bond scission in (CH3)2NNH2* to give N(CH3)2* and NH2* on Mo(110) with a pre-existing CO adlayer of density 10.7 nm⁻², in-plane cell area 1.12 nm²
functional: harmonic transition-state theory on r²SCAN+rVV10//rev-vdW-DF2
remark: the same calculation in rev-vdW-DF2 missed its lab check on clean surfaces' barriers; may be too fast, as any rise to the separated fragments isn't counted
log10 of the forward rate constant in s⁻¹ (200 °C): 3.6
log10 of the forward rate constant in s⁻¹ (300 °C): 5.4
log10 of the forward rate constant in s⁻¹ (400 °C): 6.6

gaseous Si(NH2)(NMe2), name: amido(dimethylamido)silicon
functional: binary-encounter-Bethe (BEB) theory on G0W0 levels//ωB97X-D3(BJ)
remark: not checked against measurements
total electron-impact ionization cross section at 10 eV: 0.509 Å²
total electron-impact ionization cross section at 12 eV: 1.44 Å²
total electron-impact ionization cross section at 15 eV: 3.05 Å²
total electron-impact ionization cross section at 20 eV: 6.30 Å²
total electron-impact ionization cross section at 30 eV: 10.9 Å²
total electron-impact ionization cross section at 50 eV: 14.4 Å²